Simulation summary

formula & symmetry & case & theory & remark & result \\
\hline
Ga$_4$ZnMn$_5$(110) surface & P4/mmm & film 7.6 angstroms in thickness & r²SCAN & - & density of states within about 0.2 eV of the Fermi level 0.538 states/eV per atom; spin polarisation near the Fermi level -38.82 %; largest spin moment on one atom 4.123 μB \\
GaAu$_2$Y$_3$Mg$_3$(10$\bar{1}$0) surface & P$\bar{6}$2m & film 19.7 angstroms in thickness & r²SCAN & doubtful & density of states within about 0.2 eV of the Fermi level 0.643 states/eV per atom \\
Ti2NbRu6Al3 & P-3m1 & (10-10) surface, 3.7 Å film & PBEsol & - & density of states within about 0.2 eV of the Fermi level 1.012 states/eV per atom \\
RhMo$_4$V$_5$(110) surface & P4/mmm & film 8.6 angstroms in thickness & PBEsol & - & density of states within about 0.2 eV of the Fermi level 0.994 states/eV per atom \\